Relaxed structures from a DFT study of F on Se's site at the I2 stacking fault on (0001) in CdSe (P63mc)

They can include metastable forms and reference structures, such as a clean host or a free molecule. Learned potentials proposed many of the starting structures, and made any amorphous part.

A guest at one site (Cd96FSe95, charge +1), relaxed in r2SCAN:
192
Lattice="13.0197 -7.5169 0 0 15.0338 0 -2.1699 -1.2528 28.3137" pbc="T T T"
Cd 10.834 -3.726 0.044
Cd 6.576 3.799 0.006
Cd 2.187 11.25 0.044
Cd 12.495 7.217 0.206
Se 4.28 0.025 2.539
Se 2.159 3.698 2.539
Se 6.479 -3.754 2.643
Se 8.648 -0.005 2.646
Se 10.83 3.742 2.648
Se 6.501 3.756 2.649
Se -0.014 7.493 2.643
Se 4.317 7.496 2.646
Se 8.653 7.513 2.648
Se 10.826 -3.765 2.68
Se -0.029 -0.014 2.721
Se 2.15 11.263 2.68
Cd 4.318 -2.477 3.509
Cd 8.646 -2.503 3.548
Cd 6.463 1.242 3.505
Cd 10.829 1.23 3.538
Cd 0.012 4.983 3.508
Cd 4.305 4.981 3.505
Cd 2.152 8.744 3.548
Cd 6.478 8.768 3.538
Cd 10.793 -6.261 3.585
Cd 2.18 1.262 3.57
Cd 8.666 5.006 3.552
Cd -0.029 12.482 3.584
Se 10.825 -6.269 6.223
Se 4.324 -2.494 6.165
Se 8.662 -2.511 6.197
Se 2.148 1.243 6.2
Se 6.481 1.242 6.161
Se 10.833 1.239 6.189
Se 0 4.996 6.165
Se 4.313 4.996 6.161
Se 8.665 5.006 6.2
Se 2.154 8.762 6.197
Se 6.487 8.767 6.189
Se -0.019 12.514 6.223
Cd 6.484 -3.759 7.074
Cd 10.843 -3.75 7.08
Cd -0.024 -0.011 7.097
Cd 4.328 -0.005 7.093
Cd 8.652 -0.001 7.072
Cd 6.485 3.747 7.06
Cd 10.825 3.738 7.095
Cd 2.157 3.755 7.093
Cd -0.015 7.499 7.074
Cd 4.323 7.498 7.072
Cd 8.648 7.51 7.095
Cd 2.171 11.27 7.08
Se 6.497 -3.759 9.729
Se 10.843 -3.756 9.735
Se -0.009 -0.002 9.748
Se 4.332 0 9.742
Se 8.667 0 9.729
Se 2.164 3.756 9.742
Se 6.5 3.755 9.719
Se 10.84 3.752 9.747
Se -0.01 7.51 9.729
Se 4.331 7.51 9.729
Se 8.667 7.515 9.747
Se 2.166 11.272 9.735
Cd 10.838 -6.261 10.62
Cd 4.332 -2.507 10.623
Cd 8.668 -2.506 10.612
Cd 10.841 1.243 10.618
Cd 2.162 1.251 10.626
Cd 6.504 1.257 10.621
Cd -0.008 5.009 10.623
Cd 4.338 5.008 10.621
Cd 8.666 5.006 10.618
Cd 2.161 8.764 10.612
Cd 6.494 8.771 10.618
Cd -0.006 12.521 10.62
Se 10.848 -6.261 13.278
Se 4.337 -2.5 13.279
Se 8.676 -2.507 13.272
Se 10.852 1.25 13.277
Se 2.171 1.256 13.282
Se 6.513 1.26 13.278
Se 0.002 5.01 13.279
Se 4.346 5.014 13.278
Se 8.68 5.014 13.276
Se 2.165 8.771 13.272
Se 6.506 8.777 13.277
Se -0.001 12.529 13.278
Cd 8.679 -5.01 14.162
Cd 10.847 -1.257 14.152
Cd 2.167 -1.25 14.159
Cd 6.51 -1.247 14.152
Cd -0.001 2.505 14.159
Cd 4.342 2.509 14.16
Cd 8.688 2.51 14.157
Cd 2.173 6.266 14.152
Cd 6.515 6.273 14.157
Cd 10.85 6.267 14.156
Cd -0.002 10.025 14.162
Cd 4.333 10.027 14.152
Se 8.691 -5.012 16.827
Se 10.857 -1.255 16.815
Se 2.173 -1.244 16.822
Se 6.515 -1.243 16.814
Se 0.007 2.508 16.822
Se 4.346 2.512 16.823
Se 8.7 2.519 16.82
Se 2.179 6.268 16.814
Se 6.529 6.28 16.82
Se 10.862 6.274 16.821
Se 0.003 10.036 16.827
Se 4.339 10.034 16.815
Cd 6.517 -3.752 17.68
Cd 10.861 -3.756 17.704
Cd 0.007 0.007 17.708
Cd 4.344 0.004 17.698
Cd 8.69 0.009 17.68
Cd 2.173 3.764 17.698
Cd 6.522 3.768 17.676
Cd 10.86 3.779 17.721
Cd 0.007 7.524 17.68
Cd 4.35 7.526 17.68
Cd 8.701 7.519 17.721
Cd 2.175 11.288 17.704
Se 6.524 -3.751 20.347
Se 8.7 0.014 20.347
Se 6.532 3.774 20.342
Se 0.011 7.529 20.347
Se 4.36 7.532 20.347
Se 10.877 -3.759 20.375
Se 0.02 0.014 20.384
Se 4.345 0.003 20.368
Se 2.173 3.766 20.368
Se 10.865 3.804 20.395
Se 8.724 7.512 20.395
Se 2.18 11.304 20.375
Cd 8.69 -5.001 21.216
Cd 6.531 -1.243 21.205
Cd 10.865 -1.246 21.217
Cd 4.363 2.522 21.195
Cd 8.696 2.517 21.217
Cd 2.187 6.282 21.205
Cd 6.525 6.276 21.217
Cd 0.011 10.031 21.216
Cd 4.351 10.037 21.217
Cd 2.178 -1.232 21.273
Cd 0.02 2.506 21.273
Cd 10.898 6.295 21.329
Se 8.683 -5.002 23.887
Se 6.547 -1.245 23.873
Se 10.869 -1.248 23.887
Se 4.376 2.529 23.862
Se 8.698 2.521 23.888
Se 2.193 6.297 23.873
Se 6.529 6.277 23.888
Se 0.007 10.025 23.887
Se 4.351 10.041 23.887
Se 2.202 -1.239 23.964
Se 0.026 2.531 23.964
Se 10.961 6.331 24.032
Cd 4.405 0.033 24.73
Cd 2.229 3.803 24.731
Cd 10.863 3.774 24.73
Cd 8.698 7.525 24.73
Cd 6.518 -3.742 24.761
Cd 10.833 -3.74 24.763
Cd 8.707 0.013 24.76
Cd 6.531 3.774 24.767
Cd 0.016 7.52 24.761
Cd 4.362 7.538 24.76
Cd 2.175 11.256 24.764
Cd 0.128 0.077 24.89
F 0.506 0.295 27.232
Se 10.898 -3.87 27.425
Se 6.495 -3.764 27.423
Se 8.692 -0.07 27.423
Se 4.356 0.057 27.393
Se 2.225 3.749 27.394
Se 10.855 3.698 27.412
Se 6.562 3.792 27.43
Se -0.015 7.512 27.423
Se 4.282 7.567 27.423
Se 8.627 7.557 27.412
Se 2.095 11.377 27.425
Cd 2.152 -1.116 28.196
Cd 0.106 2.427 28.196
Cd 4.283 -4.945 28.305
Cd 6.485 -1.266 28.31
Cd 8.673 2.42 28.308
Cd -2.144 6.186 28.305
Cd 2.144 6.254 28.31
Cd 6.429 6.306 28.308

A guest at one site (Cd96FSe95, charge +1), relaxed in r2SCAN:
192
Lattice="13.0197 -7.5169 0 0 15.0338 0 -2.1699 -1.2528 28.3137" pbc="T T T"
Cd 10.783 -3.719 0.009
Cd 6.523 3.789 0.047
Cd 0.024 7.506 0.001
Cd 8.702 7.502 0.001
Cd 2.151 11.249 0.047
Cd 6.515 11.187 -0.003
Cd 4.863 -0.302 0.209
Se 0.058 0.024 2.542
Se 2.179 3.697 2.542
Se 10.879 3.761 2.647
Se 4.352 7.491 2.647
Se 6.528 -3.776 2.652
Se 10.857 -3.762 2.653
Se 4.367 -0.015 2.725
Se 8.705 -0.006 2.652
Se 6.531 3.75 2.683
Se 0.021 7.495 2.651
Se 8.71 7.511 2.651
Se 2.188 11.261 2.683
Cd 10.895 -6.276 3.509
Cd 10.88 1.25 3.542
Cd 0.033 4.979 3.509
Cd 4.326 4.981 3.512
Cd 6.528 8.746 3.542
Cd 0.02 12.556 3.512
Cd 4.367 -2.553 3.588
Cd 8.692 -2.512 3.555
Cd 2.157 1.261 3.573
Cd 6.565 1.254 3.588
Cd 8.711 5.012 3.552
Cd 2.186 8.743 3.552
Se 10.878 -6.276 6.165
Se 4.357 -2.521 6.226
Se 8.693 -2.512 6.204
Se 2.19 1.241 6.204
Se 6.533 1.247 6.227
Se 10.87 1.248 6.193
Se 0.025 4.994 6.165
Se 4.339 4.995 6.168
Se 8.696 5.004 6.201
Se 2.185 8.761 6.201
Se 6.524 8.755 6.193
Se 0.014 12.538 6.168
Cd 6.533 -3.78 7.099
Cd 10.873 -3.771 7.064
Cd 0.011 -0.007 7.098
Cd 4.363 -0.012 7.1
Cd 8.71 -0.008 7.101
Cd 2.182 3.753 7.097
Cd 6.515 3.766 7.083
Cd 10.874 3.757 7.078
Cd 0.016 7.497 7.074
Cd 4.353 7.498 7.08
Cd 8.705 7.515 7.074
Cd 2.167 11.269 7.084
Se 10.857 -3.763 9.722
Se 0.007 -0.003 9.746
Se 2.177 3.754 9.746
Se 6.516 3.761 9.738
Se 10.861 3.756 9.734
Se 0.007 7.507 9.73
Se 4.347 7.509 9.736
Se 8.69 7.518 9.73
Se 2.171 11.27 9.739
Se 6.518 -3.765 9.75
Se 4.347 -0.003 9.751
Se 8.691 -0.003 9.752
Cd 10.855 -6.262 10.622
Cd 4.342 -2.513 10.623
Cd 8.692 -2.512 10.624
Cd 2.177 1.249 10.631
Cd 6.519 1.256 10.624
Cd 10.865 1.252 10.623
Cd 0.001 5.005 10.621
Cd 4.347 5.008 10.63
Cd 8.691 5.012 10.613
Cd 2.175 8.761 10.616
Cd 6.517 8.761 10.623
Cd 0.006 12.524 10.629
Se 10.847 -6.261 13.279
Se 4.335 -2.504 13.281
Se 8.676 -2.505 13.282
Se 2.169 1.254 13.288
Se 6.51 1.259 13.282
Se 10.856 1.256 13.281
Se -0.004 5.009 13.278
Se 4.34 5.008 13.287
Se 8.681 5.016 13.272
Se 2.166 8.767 13.276
Se 6.505 8.772 13.281
Se -0.001 12.53 13.286
Cd 8.676 -5.01 14.162
Cd 2.168 -1.252 14.166
Cd 10.846 -1.252 14.156
Cd 6.504 -1.247 14.157
Cd -0.004 2.506 14.162
Cd 4.339 2.503 14.171
Cd 8.685 2.511 14.154
Cd 2.167 6.262 14.155
Cd 6.511 6.266 14.156
Cd 10.848 6.268 14.159
Cd 0.003 10.026 14.169
Cd 4.331 10.023 14.158
Se 8.672 -5.007 16.825
Se 2.155 -1.244 16.83
Se 6.489 -1.239 16.821
Se 10.839 -1.25 16.819
Se -0.01 2.507 16.825
Se 4.326 2.503 16.835
Se 8.678 2.517 16.817
Se 2.159 6.262 16.818
Se 6.503 6.272 16.819
Se 10.844 6.273 16.823
Se -0.004 10.036 16.833
Se 4.318 10.034 16.822
Cd 6.496 -3.75 17.678
Cd 10.843 -3.754 17.701
Cd -0.011 0.006 17.712
Cd 4.318 0 17.726
Cd 8.667 0.008 17.682
Cd 2.155 3.76 17.708
Cd 6.501 3.763 17.685
Cd 10.842 3.771 17.707
Cd -0.009 7.523 17.685
Cd 4.327 7.524 17.682
Cd 8.674 7.52 17.702
Cd 2.159 11.294 17.726
Se 6.486 -3.744 20.345
Se 8.658 0.014 20.349
Se 4.317 7.529 20.35
Se 10.845 -3.752 20.371
Se -0.022 0.013 20.388
Se 4.294 -0.007 20.4
Se 2.14 3.756 20.379
Se 6.494 3.765 20.351
Se 10.837 3.786 20.378
Se -0.013 7.528 20.352
Se 8.673 7.519 20.372
Se 2.153 11.319 20.4
Cd 8.655 -4.996 21.198
Cd 6.494 -1.242 21.221
Cd 10.83 -1.236 21.208
Cd 4.328 2.515 21.219
Cd 8.667 2.518 21.22
Cd 2.153 6.27 21.221
Cd 6.487 6.273 21.208
Cd -0.014 10.03 21.22
Cd 4.323 10.032 21.221
Cd 2.12 -1.223 21.332
Cd -0.022 2.505 21.277
Cd 10.84 6.284 21.278
Se 8.642 -4.989 23.866
Se 6.489 -1.242 23.892
Se 10.825 -1.221 23.876
Se 4.335 2.513 23.891
Se 8.667 2.523 23.89
Se 2.149 6.268 23.891
Se 6.471 6.271 23.876
Se -0.009 10.024 23.891
Se 4.321 10.036 23.892
Se 2.057 -1.187 24.035
Se -0.028 2.53 23.968
Se 10.815 6.277 23.969
Cd 10.789 -3.715 24.734
Cd 4.32 0.006 24.733
Cd 8.612 7.549 24.734
Cd 2.155 11.29 24.733
Cd 6.486 -3.745 24.771
Cd 8.656 0.02 24.764
Cd 10.843 3.738 24.767
Cd 2.185 3.775 24.767
Cd 6.5 3.774 24.764
Cd -0.018 7.519 24.764
Cd 4.311 7.528 24.764
Cd -0.129 0.075 24.894
F -0.508 0.294 27.236
Se 10.793 -3.769 27.397
Se 6.456 -3.727 27.434
Se 4.391 0.038 27.415
Se 8.736 0.049 27.427
Se 2.119 3.646 27.429
Se 6.522 3.751 27.427
Se 4.326 7.445 27.427
Se 0.013 7.511 27.427
Se 8.661 7.572 27.397
Se 2.163 11.213 27.415
Se -2.097 11.376 27.429
Cd -2.154 -1.117 28.199
Cd -0.109 2.425 28.199
Cd 6.588 -1.212 28.311
Cd 8.735 2.571 28.308
Cd 2.141 6.185 28.308
